Simulation summary

Crystal & Symmetry & Case & Theory & Remark & Result \\
\hline
Cs2SeF2Cl4 & I4/mmm & +2.25% uniaxial strain along [110], other dimensions held & r2SCAN+SOC & - & calculated min. direct gap 3.046 eV \\
rhombohedral Hg4SSeTe2 & R3m & - & rMS-RPBEl & doubtful: it includes the strain energy of another functional's geometry & ΔH_f -0.14 eV per atom \\